Calculated properties

r2SCAN+rVV10 gives Na+Sc co-substituted ZnO in the zinc blende structure (cation site fractions: Na 25%, Sc 25%) (zero pressure, one Zn24Na12Sc12O48 SQS) (remark: not checked against measurements) an energy relative to the rock salt phase of 250.2 meV per formula unit.